Calculated properties

platinum palladium silicide Pt5PdSi3 in C2, (100) slab, d_slab = 18.4 Å | r2SCAN (remark: doubtful) | density of states N(E) averaged over approximately E_F ± 0.2 eV: 0.349 states/eV per atom
CrB-type BV (001) surface, d_slab = 5.9 Å | PW91 | density of states N(E) averaged over approximately E_F ± 0.2 eV: 0.506 states/eV per atom
intermetallic Co2Cu (10-10) surface in P-3m1, d_slab = 6.4 Å | PBEsol | density of states N(E) averaged over approximately E_F ± 0.2 eV: 1.071 states/eV per atom | degree of spin polarisation around E_F: -67.89 % | maximum local spin moment: 1.808 Bohr magnetons
Co2AgCu in Cm, (010) surface, 7.7 Å film | PBEsol | density of states N(E) averaged over approximately E_F ± 0.2 eV: 1.001 states/eV per atom | degree of spin polarisation around E_F: -65.90 % | maximum local spin moment: 1.802 Bohr magnetons
GePb2 (100) surface in I-4m2, d_slab = 9.3 Å | PW91 (remark: doubtful) | density of states N(E) averaged over approximately E_F ± 0.2 eV: 0.464 states/eV per atom
ordered Ta0.25Nb0.75Ru, (010) film, thickness t ≈ 12 Å (ordered-cell indices), W substitution at the outermost Nb sites | r2SCAN | density of states N(E) averaged over approximately E_F ± 0.2 eV: 0.783 states/eV per atom
face-centered tetragonal In (100) surface, d_slab = 5.0 Å | rev-vdW-DF2 (remark: doubtful) | density of states N(E) averaged over approximately E_F ± 0.2 eV: 0.602 states/eV per atom
hcp Ag in P63/mmc | WC | density of states N(E) averaged over approximately E_F ± 0.2 eV: 0.296 states/eV per atom